Calculated properties

At the G₀W₀@r2SCAN level, ZnC4O4 in C2/m shows a calculated Eg,dir − Eg (G0W0, no excitonic effects) of 0.62 eV.